a-SiO2 with an OH site density of 4.1 sites/nm², reaction O-H* + Ru(chd)(CO)3 → O-Ru(CO)3(chd·H)* (Ru(chd)(CO)3 = tricarbonyl(1,3-cyclohexadiene)ruthenium), 1.45 nm² cell
functional: optB88-vdW//r2SCAN+rVV10
remark: r2SCAN+rVV10 missed its lab check on barriers; an approximate top, which may be no true saddle; one patch of a glass that a learned potential made; the slab has a lower form
activation barrier (from the adsorbed state): 0.82 eV
transition-state energy (relative to the separated reactants): -0.35 eV